{"formula": "As2Ir2O7", "sg": "Fd-3m", "xc": "BLYP", "D(E) averaged from about 0.4 eV below to about 0.4 eV above EF [states/eV per atom]": 0.335}
{"formula": "Al3SbAs2", "sg": "P-3m1", "case": "P-3m1 chemical order, 17% hetero-pairs", "xc": "TM", "D(E) averaged from about 0.4 eV below to about 0.4 eV above EF [states/eV per atom]": 0.311, "energy difference ΔE with respect to the P-3m1 arrangement having 33% dissimilar-atom pairs [meV per atom]": 8.248}
{"formula": "ZrTi6Sn4", "sg": "R-3m", "case": "(0001) plane strained biaxially by -1%", "xc": "LDA", "D(E) averaged from about 0.4 eV below to about 0.4 eV above EF [states/eV per atom]": 1.062}
{"formula": "FeCo2Ir2ZnGa2", "sg": "P-4m2", "xc": "PBEsol", "D(E) averaged from about 0.4 eV below to about 0.4 eV above EF [states/eV per atom]": 0.505, "spin polarisation of the electronic states near the Fermi level [%]": -10.71, "largest local magnetic moment (spin contribution) [Bohr magnetons]": 2.921, "relative energy vs. P4mm ordering [meV per atom]": 12.72}
{"formula": "Ag3BiSe4", "sg": "Pc", "xc": "vdW-DF3-opt2", "D(E) averaged from about 0.4 eV below to about 0.4 eV above EF [states/eV per atom]": 0.606}
{"formula": "La9Co2NiBi3", "sg": "P-3m1", "case": "+2.4% [1-100] uniaxial strain", "xc": "PBEsol", "remark": "doubtful: the cells may differ in a second way, such as a distortion that only some of them made, so their differences needn't come from the stated change", "D(E) averaged from about 0.4 eV below to about 0.4 eV above EF [states/eV per atom]": 0.983}
{"formula": "Nb3GaC2", "sg": "P63/mmc", "xc": "r2SCAN-L", "D(E) averaged from about 0.4 eV below to about 0.4 eV above EF [states/eV per atom]": 0.327}
{"formula": "YSi3", "sg": "I4/mmm", "xc": "TM", "D(E) averaged from about 0.4 eV below to about 0.4 eV above EF [states/eV per atom]": 0.368}